Computed values

| Crystal | System | Theory | Remark | Shortest W–W bond [angstrom] | Longest W-W bond distance [angstrom] | W–N bond length to the adsorbate [angstrom] |
|---|---|---|---|---|---|---|
| bare W(110) surface | surface W atom (bonded to 10 W, and to N of the adsorbate; 0.1 Å above the adsorbate-free surface's top heavy atom; one of 2 alike) beside reacted Hf(NMe2)4 (split into C8H23HfN4 (on W) and H (on W)), areal coverage of 0.88 per square nanometer | r2SCAN+rVV10 | other products may be lower | 2.74 | 3.21 | 2.29 |